Computed values

Tl<sub>3</sub>Ca<sub>2</sub>HgF<sub>9</sub> [P-3m1, trigonal] / hybrid DFT (HSE06) / theoretical least direct gap 5.17 eV / theoretical band gap with spin-orbit coupling 5.03 eV / theoretical least direct gap with spin-orbit coupling 5.06 eV
K4SnSiS6 [P1] / hybrid DFT (HSE06) / theoretical least direct gap 3.61 eV / theoretical band gap with spin-orbit coupling 3.58 eV / theoretical least direct gap with spin-orbit coupling 3.61 eV
Li<sub>2</sub>MnAsO<sub>6</sub> [C2, monoclinic] / hybrid DFT (HSE06) / theoretical least direct gap 0.32 eV
Ag(HF<sub>2</sub>)<sub>2</sub> [Fddd, orthorhombic] / hybrid DFT (HSE06) / theoretical least direct gap 3.13 eV
Rb<sub>3</sub>ScPu<sub>2</sub>S<sub>6</sub> [C2/m, monoclinic] / hybrid DFT (HSE06) / theoretical least direct gap 2.52 eV
Fr2MoOF5 [I4mm] / hybrid DFT (HSE06) / theoretical least direct gap 3.31 eV
Sr<sub>2</sub>ScGaS<sub>5</sub> [Cmc2<sub>1</sub>, orthorhombic] / hybrid DFT (HSE06) / theoretical least direct gap 3.06 eV / theoretical band gap with spin-orbit coupling 2.91 eV
Tl2AgCaBr5 [Cmc21] / hybrid DFT (HSE06) / theoretical least direct gap 3.76 eV / theoretical band gap with spin-orbit coupling 3.26 eV / theoretical least direct gap with spin-orbit coupling 3.53 eV
EuOI [P4/nmm, tetragonal] / hybrid DFT (HSE06) / theoretical least direct gap 1.41 eV
CdTi(SO<sub>4</sub>)<sub>3</sub> [R3c, rhombohedral] / hybrid DFT (HSE06) / theoretical least direct gap 4.05 eV / theoretical band gap with spin-orbit coupling 4.01 eV
Pb<sub>4</sub>Bi<sub>2</sub>S<sub>7</sub> [R-3m, rhombohedral] / hybrid DFT (HSE06) / theoretical least direct gap 1.01 eV / theoretical band gap with spin-orbit coupling 0.49 eV / theoretical least direct gap with spin-orbit coupling 0.49 eV
Li<sub>2</sub>FeV(P<sub>2</sub>O<sub>7</sub>)<sub>2</sub> [P1, triclinic] / hybrid DFT (HSE06) / theoretical least direct gap 2.62 eV
YAg<sub>5</sub>S<sub>4</sub> [Immm, orthorhombic] / hybrid DFT (HSE06) / theoretical least direct gap 1.21 eV / theoretical band gap with spin-orbit coupling 1.09 eV
Rb<sub>2</sub>K<sub>3</sub>AgP<sub>2</sub> [P6<sub>3</sub>/mmc, hexagonal] / hybrid DFT (HSE06) / theoretical least direct gap 1.21 eV / theoretical band gap with spin-orbit coupling 1.00 eV
Na<sub>2</sub>MnZr<sub>2</sub>Te<sub>6</sub> [C2/m, monoclinic] / hybrid DFT (HSE06) / theoretical least direct gap 0.83 eV
AgPtTeO<sub>6</sub> [C2/c, monoclinic] / DFT (r2SCAN) / theoretical least direct gap 0.26 eV / theoretical band gap with spin-orbit coupling 0.11 eV